W(110) (clean surface), reaction Hf(NEtMe)4 → C12H31HfN4* + H* (by C-H scission; Hf(NEtMe)4 = tetrakis(ethylmethylamido)hafnium) at a full inhibitor layer of bis(dimethylamino)dimethylsilane (bound by SiMe2(NMe2)2 → SiC4H12N* + C2H6N*; 1.3 per nm²), less one molecule per cell,, surface cell area 1.48 nm², p = 10 Pa; transition-state theory on r2SCAN+rVV10 (remark: not checked against measurements; with estimated vibrations); log10 of net reaction events per site per second at 150 °C, disregarding competing reactions 4.1; log10 of net reaction events per site per second at 250 °C, disregarding competing reactions 4.1; log10 of net reaction events per site per second at 350 °C, disregarding competing reactions 4.0
β-gallium oxide, pair made of an interstitial H atom and an O interstitial, charge -1, atom: O with 1 H at 0.99 Å, 3 Ga at 1.90 to 2.14 Å and 4 O at 2.29 to 2.39 Å, part of the defect; r2SCAN ΔSCF (remark: such values missed their lab check); O 1s XPS chemical shift vs. the mean of all oxygen sites in the defect-free crystal -0.85 eV; initial-state O 1s binding-energy shift with respect to the O site average in the pristine crystal -1.42 eV; screening contribution to the O 1s binding-energy shift vs. the oxygen site average in the pristine crystal 0.57 eV
gas-phase dissociative ionization e⁻ + PH2(NHtBu) → PH2 + NHtBu⁺ (rearranged) + 2 e⁻; B2GP-PLYP-D3(BJ)//ωB97X-D3(BJ) (remark: not checked against measurements); thermodynamic threshold (T = 0 K) 7.93 eV
wurtzite AlN(0001) film sandwiched between two Pt(111) electrodes under short-circuit boundary conditions, 6-cation-layer film, fcc Pt electrodes strained to the film's lattice, monodomain, sharp interfaces; LDA on r2SCAN+rVV10 geometries (remark: the same calculation in r2SCAN+rVV10 missed its lab check; the film is so thin that its interfaces distort its middle; an electrode reconstructed; includes any change in the interface's bonding); ferroelectric modulation of the electron barrier height (polarisation away from minus towards the electrode) 0.02 eV
normally bonded Si-Si pair near the interface between SiO2 and the (001) face of Si0.75Ge0.25 constrained to the Si in-plane lattice parameter, 1.4 angstroms inside the Si0.75Ge0.25 from interface 1, at a site with 1 O and 3 Si bonds; HISS (remark: one site in one model; shallow levels aren't counted); charge state stable throughout the band gap of Si0.75Ge0.25 0.00 e
surface Si vacancy on Lu/Si-terminated LuSi(001) (CrB structure), unreconstructed surface; PBEsol + transition-state theory with r2SCAN vibrations (remark: the same calculation in r2SCAN missed its lab check on pure metals' adatoms; this ideal face wouldn't be stable in equilibrium); decimal logarithm of the defect diffusivity in cm²/s for surface migration across [100] at 300 °C -20.1; log10 of the surface mass-transport diffusivity δD (cm³/s) at 100 °C across [100], stoichiometric crystal -51.8; log10 of the surface mass-transport diffusivity δD (cm³/s) at 300 °C across [100], stoichiometric crystal -36.8; log10 of the surface mass-transport diffusivity δD (cm³/s) at 400 °C across [100], stoichiometric crystal -32.6
H2PO4⁻-assisted hydrolysis of the Si–O bond in Si(OSiH3)2(OH)-OSiH3 (SiO2 cluster model) in aqueous solution, with 3 extra explicit water molecules and 1 M etchant, via an associative route; ωB97M-V/SMD//B3LYP-D4 (remark: this method missed its lab check); Gibbs free energy of the product complex relative to the separated reactants at 25 °C 30.4 kJ mol⁻¹
unsupported 6-cation-layer (010) slab cleaved from ferroelectric o-HfO2 (Pca21), P ∥ c, 2 HF(ads) per face, 26 Å² cell; one-shot HSE06 on r2SCAN+rVV10 orbitals and geometries (remark: not checked against measurements); surface formation energy (mean of both faces, relative to the crystal and free HF at 0 K) -0.79 J/m^2; energy with respect to the bulk monoclinic (P21/c) phase and isolated HF at 0 K -145.1 meV per cation; bulk energy difference ΔE, parent phase minus monoclinic (P21/c) phase 71.9 meV per cation; adsorption energy per HF relative to the bare film (negative if favorable) -2.240 eV
cubic scandium oxide, interstitial H diffusion, path: the lowest for long-range travel, charge +1; r2SCAN (remark: not checked against measurements); lowest eigenvalue of the saddle-point elastic dipole tensor relative to the orientation-averaged ground state (positive for lattice expansion) -1.7 eV; ΔP2 (ΔP1 ≤ ΔP2 ≤ ΔP3), principal values of the saddle-point elastic dipole minus the orientation-averaged ground-state dipole, positive = expansive 0.0 eV; largest principal value of the saddle-point elastic dipole tensor relative to the orientationally averaged ground-state dipole tensor (positive for lattice expansion) 4.6 eV
reaction SiCl4* → SiCl3* + Cl* on Si-terminated PtSi(011) (axes b < a < c) precovered with 15.8 Si per nm², slab area 1.58 × 10⁻¹⁴ cm² per cell; RPBE//rev-vdW-DF2 (remark: the search may have missed a lower arrangement of the layer; the reactant is unbound in this method, so this means little); reaction barrier measured from the adsorbed reactant 0.94 eV
zinc-blende boron arsenide, Ni replacing B; r2SCAN; Bader charge on Ni for defect charge state q = +1 0.05 e; Bader charge on Ni for defect charge state q = 0 0.03 e; Bader charge on Ni for defect charge state q = -2 -0.11 e
organosilicate glass (SiCOH) with two methyl groups to three Si (modelled as Si27C18O45H54), reaction Si-O + H2 → Si-H + H-O of one molecule with one Si-O bond, at one 1.61 Å bond picked as typical, with the attacked Si bonded to 4 O, and the leaving O to 2 Si at an angle of 145° to the bond; rev-vdW-DF2 on r2SCAN+rVV10 geometries (remark: barely checked against measurements; the glass is a bond-switching model; probably about 0.2 eV too low, to judge by coupled cluster on molecules); relative TS energy ΔETS (w.r.t. the gas-phase reactant and guest-free glass) 2.59 eV; reaction barrier measured from the molecule's most stable state beside the bond 2.71 eV
wurtzite Al0.67Sc0.33N with Hf on 4.17% of the cation sites and C on 4.17% of the anion sites, stress-free, one quasi-random Al30Sc16Hf2C2N46 cell, single domain; r2SCAN+rVV10 (remark: not checked against measurements); piezoelectric modulus e33 2.86 C/m²; piezoelectric modulus e31 -0.76 C/m²; piezoelectric modulus e15 -0.20 C/m²; e31,f piezoelectric coefficient of a substrate-clamped film -2.75 C/m²
adsorbed CH3C5H4 layer on iridium (111), slab area 1.03 × 10⁻¹⁴ cm² per cell; RPBE//rev-vdW-DF2 (remark: not checked against measurements); ΔEf per adsorbate at 1.0 nm^-2 vs. CH4(g) and H2(g), mean 6.41 eV; ΔEf per adsorbate at 1.9 nm^-2 vs. CH4(g) and H2(g), mean 6.65 eV; ΔEf per adsorbate at 2.9 nm^-2 vs. CH4(g) and H2(g), mean 7.17 eV
the reaction SiF2I* → SiF2* + I* on Si-terminated CoSi2(111); optB88-vdW//rev-vdW-DF2 (remark: not checked against measurements); energy change of the surface reaction, each species adsorbed on its own -0.19 eV
near-interface C dangling bond backed by three Si, Al2O3 on 4H-SiC(0001), 1.0 Å into the 4H-SiC from interface 2, the C face, (000-1), of 4H-SiC against Al2O3, total charge +1, reaction: C-H → bare C + H in a nearby bond; HISS (remark: one path at one site in one model; the products have a lower arrangement; the same calculation in HSE06 missed its lab check); back-reaction barrier, Eb,rev 2.20 eV; energy change of the reaction (products minus reactants) 0.61 eV